Relaxed structures from a DFT study of Si on Sb's site at the Ga core of the 90° Shockley partial in GaSb (F-43m)

They can include metastable forms and reference structures, such as a clean host or a free molecule. Learned potentials proposed many of the starting structures, and made any amorphous part.

The defect in the dipole's cell (Ga288Sb287Si, charge +1), relaxed in r2SCAN:
576
Lattice="21.2393 -21.3152 0.0118 23.7565 21.3152 -0.032 0 0 17.3492" pbc="T T T"
Sb 22.12 -18.205 0.016
Ga 24.601 -17.308 0.016
Sb 24.486 -14.651 0.012
Sb 16.97 -14.634 0.013
Ga 19.48 -13.745 0.015
Ga 26.956 -13.721 0.006
Sb 11.881 -11.092 0.022
Sb 19.441 -11.081 0.01
Sb 26.919 -11.079 0.002
Ga 21.951 -10.203 0.007
Sb 29.426 -7.569 -0.004
Sb 21.982 -7.541 0.006
Ga 24.491 -6.654 0.003
Ga 31.919 -6.711 0.017
Ga 9.309 -6.615 0.018
Ga 16.98 -6.631 0
Sb 31.966 -4.059 0.017
Sb 24.61 -3.992 0.001
Sb 9.221 -3.947 0.019
Ga 4.151 -3.104 0.02
Ga 19.653 -3.095 -0.001
Ga 27.12 -3.098 -0.006
Sb 19.998 -0.447 -0.002
Ga 1.231 0.451 0.035
Sb 22.845 3.106 -0.004
Sb 38.348 3.062 0.007
Si 15.508 3.232 0.01
Ga 17.772 3.973 -0.005
Ga 25.369 4.01 -0.006
Ga 40.844 4.02 -0.008
Sb 18.053 6.624 0.008
Sb 33.096 6.606 0.024
Sb 25.498 6.668 -0.001
Ga 20.523 7.537 -0.002
Ga 28.02 7.547 0.002
Ga 35.626 7.527 -0.004
Sb 13.126 10.167 -0.013
Sb 20.569 10.192 0.004
Sb 28.064 10.213 0
Ga 15.611 11.033 0.026
Ga 23.054 11.097 -0.006
Ga 30.582 11.1 0.013
Sb 23.022 13.758 -0.008
Sb 30.56 13.772 -0.003
Ga 18.055 14.566 -0.014
Ga 25.515 14.653 -0.01
Sb 25.409 17.314 -0.016
Ga 20.403 18.179 -0.015
Sb 3.773 -0.446 0.099
Ga 8.618 0.436 0.086
Ga 33.071 3.911 0.07
Sb 15.584 13.673 0.067
Ga 34.465 -3.266 0.189
Ga 15.028 0.893 0.323
Sb 34.985 -0.685 0.698
Ga 12.728 0.689 1.312
Sb 37.625 -0.663 1.92
Sb 13.229 -3.85 2.006
Sb 11.915 3.168 2.021
Ga 14.384 4.078 1.954
Sb 30.628 -11.108 2.148
Ga 13.174 -6.54 2.097
Ga 15.849 -3.01 2.129
Sb 31.103 -0.502 2.12
Sb 23.725 -0.441 2.146
Ga 26.275 0.46 2.09
Ga 42.513 0.472 2.141
Sb 19.106 3.114 2.132
Sb 26.631 3.107 2.15
Ga 7.04 4.052 2.125
Ga 9.426 7.577 2.1
Sb 18.386 -18.192 2.181
Ga 20.878 -17.291 2.185
Sb 20.748 -14.637 2.18
Sb 28.191 -14.624 2.157
Ga 15.654 -13.79 2.182
Ga 23.243 -13.754 2.176
Sb 15.649 -11.1 2.173
Sb 23.198 -11.097 2.172
Ga 33.13 -10.3 2.162
Ga 10.622 -10.158 2.194
Ga 18.172 -10.2 2.181
Ga 25.69 -10.204 2.174
Sb 33.114 -7.671 2.167
Sb 25.714 -7.551 2.17
Sb 10.637 -7.46 2.182
Sb 18.21 -7.525 2.185
Ga 20.738 -6.652 2.176
Ga 28.209 -6.676 2.163
Sb 5.458 -3.967 2.197
Sb 20.864 -3.987 2.181
Sb 28.302 -4.019 2.162
Ga 38.003 -3.279 2.169
Ga 30.797 -3.161 2.188
Ga 23.391 -3.091 2.167
Ga 7.969 -3.022 2.23
Sb 16.386 -0.388 2.213
Ga 5.086 0.458 2.25
Ga 18.886 0.46 2.201
Sb 4.598 3.102 2.174
Ga 36.932 3.862 2.169
Ga 21.607 3.994 2.155
Ga 29.202 3.967 2.16
Sb 29.294 6.643 2.163
Sb 36.883 6.572 2.158
Sb 14.359 6.704 2.164
Sb 21.758 6.651 2.164
Ga 16.841 7.542 2.158
Ga 31.838 7.507 2.206
Ga 24.254 7.557 2.166
Sb 16.855 10.179 2.189
Sb 24.303 10.218 2.166
Sb 31.869 10.203 2.18
Ga 19.33 11.076 2.17
Ga 26.808 11.113 2.166
Sb 19.292 13.726 2.17
Sb 26.789 13.779 2.162
Ga 21.766 14.631 2.162
Ga 29.298 14.682 2.169
Sb 21.652 17.288 2.152
Ga 24.123 18.193 2.15
Sb 23.776 20.854 2.16
Ga 35.589 -6.824 2.276
Sb 34.286 3.009 2.292
Sb 35.559 -4.192 2.376
Sb 7.676 -0.359 2.414
Ga 33.548 0.442 2.614
Sb 12.675 -0.36 3.856
Ga 12.078 -2.955 4.226
Sb 41.226 -0.466 4.247
Ga 29.871 0.445 4.241
Ga 38.651 0.452 4.201
Sb 15.419 3.122 4.234
Ga 10.698 4.099 4.205
Sb 24.479 -14.654 4.346
Sb 16.967 -14.647 4.345
Ga 19.478 -13.756 4.346
Ga 26.961 -13.77 4.34
Sb 19.444 -11.093 4.343
Sb 26.906 -11.123 4.338
Ga 29.39 -10.26 4.322
Ga 14.392 -10.153 4.331
Ga 21.953 -10.212 4.341
Sb 21.987 -7.551 4.338
Sb 29.381 -7.626 4.33
Sb 14.411 -7.458 4.303
Ga 31.882 -6.858 4.335
Ga 24.49 -6.656 4.336
Ga 16.954 -6.591 4.347
Sb 31.881 -4.239 4.332
Sb 24.609 -3.999 4.33
Sb 17.042 -3.914 4.35
Ga 19.618 -3.078 4.345
Ga 27.113 -3.108 4.328
Sb 27.382 -0.453 4.299
Ga 1.25 0.46 4.331
Sb 22.85 3.108 4.321
Sb 38.317 3.096 4.322
Sb 8.22 3.224 4.322
Ga 17.915 3.966 4.319
Ga 25.38 4.005 4.318
Ga 40.841 4.007 4.31
Sb 18.032 6.628 4.334
Sb 10.657 6.729 4.261
Sb 25.513 6.67 4.327
Ga 20.519 7.523 4.331
Ga 35.626 7.511 4.337
Ga 13.141 7.569 4.322
Ga 28.035 7.561 4.326
Sb 13.123 10.199 4.339
Sb 20.562 10.179 4.334
Sb 28.088 10.235 4.328
Ga 23.047 11.088 4.335
Ga 30.611 11.145 4.338
Sb 23.013 13.748 4.331
Sb 30.623 13.835 4.33
Ga 18.055 14.587 4.348
Ga 25.505 14.64 4.328
Sb 25.388 17.299 4.321
Ga 20.409 18.196 4.316
Sb 22.127 -18.201 4.353
Ga 24.607 -17.304 4.354
Sb 11.881 -11.103 4.356
Ga 9.39 -6.496 4.359
Sb 39.217 -4.078 4.363
Sb 9.416 -3.784 4.36
Ga 4.12 -3.117 4.353
Sb 3.76 -0.456 4.354
Sb 19.985 -0.432 4.413
Ga 15.158 0.453 4.385
Ga 22.533 0.456 4.353
Sb 30.432 3.062 4.356
Sb 33.09 6.595 4.407
Ga 15.621 11.018 4.365
Sb 15.603 13.648 4.407
Ga 34.291 -3.294 4.543
Ga 33.053 3.898 4.466
Ga 8.791 0.655 4.684
Sb 33.801 -0.7 5.068
Ga 11.077 0.646 5.689
Sb 31.148 -0.675 6.261
Sb 37.665 -0.508 6.434
Ga 42.492 0.457 6.42
Sb 11.825 3.138 6.371
Ga 14.314 3.994 6.446
Ga 9.431 7.569 6.447
Sb 18.359 -18.203 6.516
Ga 20.859 -17.305 6.521
Sb 20.736 -14.647 6.52
Sb 28.188 -14.616 6.525
Ga 23.234 -13.767 6.518
Ga 15.701 -13.739 6.513
Sb 15.672 -11.067 6.496
Sb 23.188 -11.109 6.514
Sb 30.632 -11.109 6.49
Ga 33.124 -10.269 6.519
Ga 10.622 -10.165 6.524
Ga 18.191 -10.187 6.507
Ga 25.679 -10.222 6.505
Sb 25.696 -7.571 6.507
Sb 33.111 -7.639 6.53
Sb 10.636 -7.468 6.523
Sb 18.226 -7.522 6.499
Ga 20.751 -6.653 6.504
Ga 28.191 -6.715 6.502
Ga 13.169 -6.546 6.492
Sb 28.253 -4.071 6.503
Sb 5.432 -3.999 6.512
Sb 20.877 -3.994 6.498
Sb 13.218 -3.853 6.477
Ga 30.743 -3.277 6.481
Ga 37.962 -3.175 6.51
Ga 23.404 -3.097 6.501
Ga 7.931 -3.048 6.507
Ga 15.811 -2.998 6.548
Sb 23.75 -0.449 6.509
Ga 26.257 0.479 6.49
Sb 4.601 3.117 6.512
Sb 19.12 3.094 6.5
Sb 26.61 3.122 6.498
Ga 21.63 3.984 6.494
Ga 29.162 4.005 6.494
Ga 37.037 3.99 6.528
Ga 7.056 4.064 6.518
Sb 14.332 6.646 6.487
Sb 21.756 6.647 6.501
Sb 29.279 6.669 6.505
Sb 36.948 6.659 6.504
Ga 16.821 7.511 6.506
Ga 24.258 7.544 6.496
Ga 31.815 7.546 6.542
Sb 16.845 10.157 6.533
Sb 24.302 10.206 6.5
Sb 31.86 10.227 6.516
Ga 19.327 11.05 6.503
Ga 26.807 11.096 6.498
Sb 19.3 13.698 6.501
Sb 26.778 13.76 6.494
Ga 21.765 14.639 6.498
Ga 29.284 14.654 6.493
Sb 21.656 17.3 6.489
Ga 24.13 18.205 6.489
Sb 23.8 20.869 6.466
Ga 35.597 -6.812 6.58
Sb 35.567 -4.18 6.65
Sb 7.341 -0.432 6.617
Ga 4.861 0.456 6.559
Ga 18.676 0.453 6.575
Sb 34.517 3.06 6.637
Sb 16.073 -0.339 6.728
Ga 35.238 0.487 6.947
Sb 11.07 -0.408 8.207
Ga 30.135 0.449 8.543
Sb 14.444 -7.508 8.64
Ga 11.723 -3.002 8.554
Sb 27.549 -0.456 8.592
Sb 41.386 -0.468 8.627
Ga 38.902 0.434 8.554
Sb 30.467 3.092 8.636
Ga 10.697 4.079 8.561
Sb 10.648 6.707 8.616
Sb 22.123 -18.204 8.691
Ga 24.604 -17.308 8.691
Sb 24.487 -14.651 8.687
Sb 16.97 -14.634 8.687
Ga 19.479 -13.744 8.689
Ga 26.957 -13.722 8.682
Sb 11.88 -11.093 8.697
Sb 19.44 -11.08 8.684
Sb 26.92 -11.079 8.677
Ga 14.403 -10.187 8.669
Ga 21.951 -10.203 8.682
Ga 29.415 -10.215 8.66
Sb 29.427 -7.569 8.672
Sb 21.982 -7.541 8.68
Ga 24.491 -6.655 8.677
Ga 31.921 -6.715 8.693
Ga 9.308 -6.617 8.692
Ga 16.981 -6.637 8.674
Sb 31.966 -4.062 8.692
Sb 39.207 -4.106 8.655
Sb 9.219 -3.951 8.694
Sb 17.103 -3.974 8.666
Sb 24.61 -3.992 8.675
Ga 4.152 -3.102 8.694
Ga 19.654 -3.104 8.673
Ga 27.12 -3.098 8.668
Sb 20.01 -0.456 8.67
Ga 1.231 0.452 8.71
Ga 22.522 0.458 8.654
Sb 8.271 3.109 8.664
Sb 22.851 3.106 8.67
Sb 38.348 3.062 8.682
Sb 15.516 3.235 8.678
Ga 33.069 3.911 8.744
Ga 17.995 4.049 8.672
Ga 25.375 4.011 8.669
Ga 40.844 4.02 8.667
Sb 33.096 6.605 8.699
Sb 18.068 6.684 8.682
Sb 25.499 6.669 8.673
Ga 13.138 7.541 8.655
Ga 28.021 7.548 8.677
Ga 35.625 7.526 8.67
Ga 20.552 7.559 8.672
Sb 13.126 10.171 8.662
Sb 20.577 10.208 8.678
Sb 28.065 10.213 8.675
Ga 15.612 11.033 8.701
Ga 23.063 11.106 8.669
Ga 30.581 11.099 8.688
Sb 15.584 13.673 8.742
Sb 23.025 13.764 8.667
Sb 30.559 13.771 8.672
Ga 18.056 14.566 8.661
Ga 25.518 14.656 8.665
Sb 25.41 17.316 8.658
Ga 20.403 18.18 8.66
Sb 3.773 -0.445 8.774
Ga 8.601 0.432 8.759
Ga 34.465 -3.266 8.864
Ga 14.953 0.673 9.002
Sb 34.985 -0.685 9.373
Ga 12.666 0.657 10.018
Sb 37.625 -0.663 10.594
Sb 13.231 -3.853 10.682
Sb 11.88 3.147 10.706
Sb 28.191 -14.624 10.834
Sb 15.649 -11.101 10.847
Sb 23.198 -11.097 10.847
Sb 30.629 -11.108 10.825
Ga 33.133 -10.304 10.845
Ga 25.69 -10.204 10.848
Sb 33.116 -7.675 10.844
Sb 25.714 -7.551 10.845
Ga 28.209 -6.676 10.837
Ga 13.174 -6.543 10.772
Sb 28.302 -4.019 10.837
Ga 38.003 -3.279 10.844
Ga 23.391 -3.092 10.841
Ga 15.858 -3.035 10.816
Sb 31.103 -0.502 10.794
Sb 23.728 -0.441 10.822
Ga 26.278 0.461 10.764
Ga 42.513 0.472 10.817
Sb 19.145 3.104 10.847
Sb 26.629 3.108 10.828
Ga 36.931 3.862 10.843
Ga 21.64 3.998 10.842
Ga 29.201 3.968 10.835
Ga 7.045 4.053 10.807
Ga 14.297 4.131 10.832
Sb 29.294 6.643 10.838
Sb 36.882 6.572 10.832
Sb 21.762 6.655 10.844
Ga 9.425 7.578 10.785
Ga 24.259 7.559 10.842
Sb 24.305 10.221 10.842
Ga 19.332 11.078 10.848
Ga 26.81 11.114 10.841
Sb 19.292 13.728 10.846
Sb 26.789 13.779 10.837
Ga 21.766 14.632 10.837
Ga 29.298 14.682 10.844
Sb 21.653 17.288 10.827
Ga 24.123 18.193 10.825
Sb 23.777 20.854 10.836
Sb 18.387 -18.191 10.855
Ga 20.879 -17.291 10.859
Sb 20.748 -14.637 10.854
Ga 15.654 -13.79 10.856
Ga 23.243 -13.754 10.851
Ga 10.622 -10.159 10.869
Ga 18.172 -10.2 10.856
Sb 10.636 -7.461 10.856
Sb 18.209 -7.525 10.861
Ga 20.738 -6.654 10.851
Sb 5.458 -3.966 10.872
Sb 20.864 -3.989 10.857
Ga 30.797 -3.161 10.862
Ga 7.968 -3.022 10.906
Sb 16.409 -0.418 10.916
Ga 18.904 0.448 10.871
Ga 5.085 0.458 10.927
Sb 4.602 3.103 10.851
Sb 14.352 6.745 10.853
Ga 16.85 7.545 10.857
Ga 31.838 7.506 10.881
Sb 16.855 10.182 10.867
Sb 31.868 10.203 10.855
Ga 35.589 -6.825 10.952
Sb 34.285 3.009 10.966
Sb 35.56 -4.192 11.051
Sb 7.674 -0.359 11.093
Ga 33.547 0.442 11.288
Sb 12.683 -0.371 12.553
Ga 12.078 -2.966 12.904
Sb 41.226 -0.466 12.922
Ga 29.871 0.445 12.915
Ga 38.651 0.452 12.876
Ga 10.701 4.092 12.92
Sb 10.661 6.724 12.94
Sb 22.127 -18.201 13.028
Ga 24.607 -17.304 13.029
Sb 24.479 -14.654 13.021
Sb 16.967 -14.647 13.019
Ga 19.478 -13.756 13.02
Ga 26.961 -13.77 13.017
Sb 11.881 -11.103 13.031
Sb 19.444 -11.093 13.018
Sb 26.905 -11.123 13.013
Ga 29.39 -10.259 12.999
Ga 14.392 -10.153 13.006
Ga 21.953 -10.212 13.015
Sb 21.987 -7.551 13.013
Sb 29.381 -7.625 13.005
Sb 14.411 -7.458 12.979
Ga 31.882 -6.857 13.01
Ga 24.49 -6.656 13.011
Ga 16.955 -6.595 13.027
Ga 9.39 -6.497 13.034
Sb 31.881 -4.239 13.006
Sb 39.217 -4.078 13.038
Sb 24.608 -3.998 13.006
Sb 17.045 -3.92 13.04
Sb 9.415 -3.786 13.035
Ga 4.12 -3.117 13.028
Ga 19.619 -3.078 13.021
Ga 27.113 -3.108 13.002
Sb 3.761 -0.456 13.032
Sb 27.382 -0.453 12.975
Ga 1.252 0.46 13.007
Ga 22.536 0.456 13.028
Sb 15.422 3.119 13.008
Sb 22.852 3.108 13.016
Sb 30.432 3.062 13.031
Sb 38.317 3.097 12.996
Sb 8.22 3.223 13.008
Ga 17.917 3.966 13.015
Ga 25.381 4.005 13
Ga 40.841 4.008 12.984
Sb 18.032 6.628 13.028
Sb 25.513 6.67 13.004
Ga 20.518 7.523 13.012
Ga 35.626 7.511 13.012
Ga 13.145 7.565 13.038
Ga 28.036 7.561 13.002
Sb 13.123 10.195 13.026
Sb 20.561 10.179 13.011
Sb 28.088 10.235 13.004
Ga 15.621 11.017 13.047
Ga 23.047 11.088 13.011
Ga 30.611 11.145 13.013
Sb 23.013 13.748 13.007
Sb 30.623 13.835 13.005
Ga 18.055 14.587 13.024
Ga 25.505 14.64 13.003
Sb 25.388 17.299 12.995
Ga 20.409 18.196 12.991
Sb 19.989 -0.432 13.094
Ga 15.17 0.447 13.072
Ga 33.053 3.898 13.141
Sb 33.09 6.595 13.081
Sb 15.603 13.648 13.083
Ga 34.29 -3.294 13.217
Ga 8.799 0.654 13.361
Sb 33.801 -0.699 13.742
Ga 11.082 0.659 14.374
Sb 31.148 -0.674 14.936
Sb 37.665 -0.508 15.109
Ga 42.491 0.457 15.095
Sb 11.874 3.135 15.06
Ga 9.435 7.566 15.127
Sb 23.799 20.869 15.141
Sb 18.359 -18.203 15.19
Ga 20.858 -17.305 15.195
Sb 20.736 -14.647 15.194
Sb 28.189 -14.616 15.201
Ga 23.234 -13.767 15.192
Ga 15.701 -13.739 15.187
Sb 15.672 -11.066 15.171
Sb 23.187 -11.109 15.188
Sb 30.632 -11.111 15.165
Ga 33.122 -10.265 15.2
Ga 10.623 -10.164 15.199
Ga 18.192 -10.189 15.184
Ga 25.679 -10.221 15.179
Sb 25.696 -7.57 15.181
Sb 33.11 -7.636 15.205
Sb 10.637 -7.467 15.198
Sb 18.227 -7.524 15.178
Ga 20.751 -6.651 15.18
Ga 28.19 -6.715 15.176
Ga 13.171 -6.544 15.168
Sb 28.252 -4.07 15.178
Sb 5.432 -3.999 15.187
Sb 20.877 -3.991 15.176
Sb 13.223 -3.851 15.156
Ga 30.742 -3.276 15.155
Ga 37.962 -3.174 15.185
Ga 23.403 -3.097 15.176
Ga 7.931 -3.047 15.184
Ga 15.811 -2.973 15.23
Sb 23.748 -0.448 15.188
Ga 4.867 0.455 15.236
Ga 18.667 0.465 15.244
Ga 26.255 0.478 15.166
Sb 4.598 3.116 15.188
Sb 19.086 3.107 15.214
Sb 26.612 3.122 15.177
Ga 21.601 3.981 15.18
Ga 29.163 4.005 15.17
Ga 37.038 3.99 15.203
Ga 7.052 4.064 15.199
Sb 14.339 6.591 15.178
Sb 21.753 6.643 15.18
Sb 29.279 6.669 15.18
Sb 36.948 6.659 15.179
Ga 16.809 7.503 15.204
Ga 24.254 7.542 15.173
Ga 31.816 7.546 15.217
Sb 16.843 10.149 15.211
Sb 24.301 10.205 15.176
Sb 31.86 10.228 15.191
Ga 19.324 11.046 15.181
Ga 26.806 11.095 15.174
Sb 19.3 13.696 15.177
Sb 26.778 13.759 15.169
Ga 21.764 14.637 15.173
Ga 29.284 14.654 15.168
Sb 21.656 17.299 15.164
Ga 24.129 18.204 15.164
Ga 35.597 -6.811 15.256
Sb 35.567 -4.179 15.324
Sb 7.349 -0.431 15.296
Sb 34.518 3.061 15.311
Ga 14.409 3.913 15.324
Sb 16.07 -0.312 15.427
Ga 35.238 0.487 15.621
Sb 11.093 -0.398 16.887
Ga 11.724 -2.995 17.228
Ga 30.135 0.449 17.218
Ga 38.902 0.434 17.229
Ga 10.706 4.068 17.231
Ga 14.403 -10.186 17.344
Ga 29.414 -10.215 17.333
Sb 14.444 -7.506 17.315
Sb 39.207 -4.106 17.33
Sb 17.102 -3.967 17.341
Sb 27.549 -0.456 17.267
Sb 41.386 -0.468 17.302
Ga 22.513 0.459 17.33
Sb 8.275 3.11 17.338
Sb 30.469 3.092 17.311
Sb 10.658 6.701 17.288
Ga 13.153 7.536 17.326
